DFT results

α-alumina, fluorine-hafnium pair (F<sub>O</sub>–Hf<sub>Al</sub>), charge +1, spin 1/2, about C1 symmetry, nucleus: Al with 5 O at 1.77 to 2.03 Å, 2.8 Å from the atom with the most spin
functional: hybrid DFT (HSE06)
remark: the isotropic part lacks core polarization
smallest-magnitude principal component of A(²⁷Al): 137 MHz
intermediate-magnitude principal component of A(²⁷Al): 137 MHz
²⁷Al principal hyperfine constant A<sub>ii</sub> (largest in magnitude): 179 MHz